Computed values

Formula & Space group & Functional & Lowest antisite pair formation energy [eV] \\
\hline
KNd2CuS4 & Cmcm & hybrid DFT (HSE06) & 1.66 \\